DFT results

Task: estimate the PBE result for PdAg3 [Cmmm].
Answer: density of states within about 0.2 eV of the Fermi level 0.318 states/eV per atom